Calculated properties

Cl-covered Si(100)-p(2×1) with all dimers doubly occupied (one Cl per dimer Si), C atom (in CH3Zn; bonded to 3 H and Zn) of reacted ZnMe2 (split into CH3ClZn (with Cl from the slab, with no bond to the surface) and CH3 (on Si)), adsorbate coverage of 0.85 per nm² | r²SCAN ΔSCF on r²SCAN+rVV10 geometries (remark: not checked against measurements; other products may be lower) | core-level C 1s binding-energy shift (relative to C bonded to 3 H and Zn in gaseous ZnMe2): -0.40 eV | initial-state part of the C 1s shift (relative to C bonded to 3 H and Zn in gaseous ZnMe2): 0.92 eV | final-state (screening) part of the C 1s shift (relative to C bonded to 3 H and Zn in gaseous ZnMe2): -1.32 eV
amorphous ZrF4 model, reaction ZrI2* + F* + SiI4(g) → ZrI3* + SiFI3(g) at a top Zr atom (originally bonded to 6 F), 1.39 nm^2 surface supercell | r²SCAN+rVV10 (remark: not checked against measurements; one site of one small amorphous model) | reaction energy of ligand uptake: 0.19 eV
GaN(10-10), with one NH2 on each top Ga and one H on each top N, C atom (in C6H18HfN3; bonded to 3 H and N; one of 6 alike) of the adsorbed product of the step N-H* + Hf(NMe2)4 → N-Hf(NMe2)3* + HNMe2, coverage 1.01 per nm² | r²SCAN+rVV10 (remark: the product may have lower forms) | length of the shortest carbon–hydrogen bond: 1.09 Å | distance from C to its farthest bonded H neighbor: 1.10 Å | internuclear distance of the carbon-nitrogen bond: 1.45 Å | vertical position with respect to the top non-H surface atom prior to adsorption: 2.7 Å
fourth transition state in the aqueous cleavage of the Ge-N bond of GeF3-NH2 (a cluster model of the oxidised surface of a nitride of Ge) by H2O2 (keeping its O-O bond), 3 further explicit waters, etchant at 1 mol/L, associative path; at this point: Ge-O forms | ωB97M-V/SMD//B3LYP-D4 | Ge-N Wiberg bond order (bond to the leaving group): 0.53 | IAO-derived charge of the germanium center: 1.84 e | intrinsic atomic orbital (IAO) charge of the departing nitrogen: -0.74 e | Wiberg index of the developing Ge···O bond: 0.03
gaseous Hf(OMe)4(SMe2), name: (dimethyl sulfide)tetramethoxohafnium | binary-encounter-Bethe (BEB) theory on Hartree-Fock orbitals with an ωB97M-V threshold (remark: not checked against measurements) | kiz (Maxwellian, Te = 2 eV): 5.7e-16 m³/s | kiz (Maxwellian, Te = 3 eV): 4.8e-15 m³/s | kiz (Maxwellian, Te = 5 eV): 3.4e-14 m³/s | kiz (Maxwellian, Te = 10 eV): 1.9e-13 m³/s
monoclinic HfO2, tin-lithium pair (Sn_Hf–Li_i), total magnetic moment 0 μB for q = +1 and 1 μB for q = 0 | HSE06 + one-dimensional multiphonon theory (remark: one charge is never the lowest (negative U); from an extrapolated curve; near or past the s-wave limit, so it only shows fast capture; such values missed their lab check badly, and real capture can be far faster) | electron trapping cross-section at 300 K, direct multiphonon mechanism, trap charge +1 before capture: 7.2e-13 cm² | electron trapping cross-section at 150 K, direct multiphonon mechanism, trap charge +1 before capture: 1.6e-12 cm² | electron trapping cross-section at 450 K, direct multiphonon mechanism, trap charge +1 before capture: 4.3e-13 cm² | direct multiphonon electron capture coefficient at 300 K for the defect in charge state +1: 6.8e-06 cm³/s | Ea of the electron capture cross section around 300 K, defect initially in charge state +1: -0.03 eV
amorphous phase of In-Ga-Zn-O with 1:1:4 cation stoichiometry, O atom (bonded to 4 Zn; 2.71 Å from the defect) at an O vacancy holding one H (charge -1; as H on metal; the missing O was bonded to 2 Ga and 2 Zn; nearest metals Zn at 1.3 Å, Ga at 1.9 Å, Ga at 2.4 Å, Zn at 2.5 Å and Zn at 2.9 Å) | HSE06 on r²SCAN geometries (remark: such values missed their lab check; a learned potential made the glass; metals trap two of the electrons, and in HSE06 such forms are almost never as stable as charge +1) | C_Q(¹⁷O): 2.41 MHz
4H-SiC, boron-on-silicon substitution adjacent to a vanadium-on-silicon substitution, 4H polytype, charge -1, spin 1/2, on the hexagonal site of Si and the quasi-cubic site of Si, about C1 symmetry, nucleus: Si with 4 C at 1.86 to 1.89 Å, 3.09 Å from the atom with the most spin | HSE06 (remark: the isotropic part lacks core polarization) | weakest principal silicon-29 hyperfine coupling: -28.2 MHz | median-magnitude eigenvalue of A(²⁹Si): -28.6 MHz | largest-magnitude principal value of the ²⁹Si hyperfine tensor: -33.4 MHz
one Ru adatom on monolayer WS2 stretched biaxially by 3% | rev-vdW-DF2 (remark: the same calculation in r2SCAN+rVV10 missed its lab check on metal adatoms) | adatom adsorption energy, E_ads = E(slab+atom) − E(slab) − E(atom): -3.013 eV
corundum (Al2O3), vanadium-on-aluminum substitution, defects of charge +2 at 1×10²⁰ cm⁻³, no scattering by free electrons or holes, mean over crystal directions | HSE06 (partly with r²SCAN force constants) + T-matrix and Boltzmann transport (remark: the same calculation in r2SCAN missed its lab check on dopants that give free carriers; the defect's scattering is probably a little low) | κ_lat at 300 K with the defect modeled as a pure force-constant perturbation: 32.6 W m⁻¹ K⁻¹
aqueous conversion of [Ba(C6H4O2)(OH)(H2O)6]⁻ (distorted capped square antiprismatic, singlet, ligand bound by 2 phenolic O) to [Ba(C6H4O2)(OH)(H2O)5]⁻ (dodecahedral, singlet, ligand bound by 2 phenolic O), balanced by liquid water; ligand, in any protonation state: catecholate | ωB97M-V/SMD//B3LYP-D4 with no outer waters (remark: not checked against measurements) | standard Gibbs energy change at 25 °C: 4.0 kJ mol⁻¹
gas-phase decomplexation of tetrahydrofuran from Mo(CO)5(thf), thf: tetrahydrofuran | r²SCAN-D4//ωB97X-D3(BJ) (remark: not checked against measurements) | dissociation energy at 0 K: 1.13 eV
oxidative reaction of the ClO⁻ ion with the Ge–Ge linkage of GeH(OH)2–GeH3 (a molecular model of germanium) in aqueous medium, 3 more waters included explicitly, 1 mol dm⁻³ etchant, oxidation proceeds stepwise | r²SCAN-D4/SMD//B3LYP-D4 (remark: this method missed its lab check; only the oxidant's O transfer was searched, and its Cl transfer may be much faster; ωB97M-V's barriers for Ge and SiGe are far above those from measured etch rates) | Gibbs free energy of activation ΔG‡ at 25 °C for the greatest climb from the reactants or any previously reached minimum: 40.9 kJ mol⁻¹ | log10 of the per-bond transition state theory rate in s⁻¹ at 25 °C in 1 M etchant: 5.6
hydroxylated monoclinic ZrO2(-111), with 4.5 bridging OH per nm², surface Zr atom (bonded to 7 O, and to F of the adsorbate; 1.7 Å below the adsorbate-free surface's top heavy atom) beside intact adsorbed BF3, coverage 0.75 per nm² | r²SCAN+rVV10 (remark: a bond of the surface opens) | length of the shortest zirconium–oxygen bond: 2.01 Å | distance from Zr to its farthest bonded O neighbor: 2.34 Å | distance from surface Zr to the bonded F atom of the adsorbate: 2.47 Å
MgO (space group Fm-3m), Li on Mg's site next to N on O's site, charge +1, spin 1/2, about C1 symmetry, nucleus: O with 6 Mg at 2.09 to 2.16 Å, 2.77 Å from the atom with the most spin | DD-PBE0 on HSE06 geometries (remark: this charge is never the stable one) | ¹⁷O isotropic hyperfine coupling constant: -2.27 MHz | electron–nuclear dipolar coupling constant T for ¹⁷O (A∥ = A_iso + 2T): -3.24 MHz | Voronoi spin population of the atom: 0.016 electrons
SiH3CH3* → SiH2CH3* + H* on Si-terminated IrSi(011) (b < a < c) with 5.1 F nm⁻² preadsorbed, cell cross-section 1.57 nm^2 | RPBE//rev-vdW-DF2 (remark: not checked against measurements; it may split as it lands) | energy of reaction with all species adsorbed separately: -1.33 eV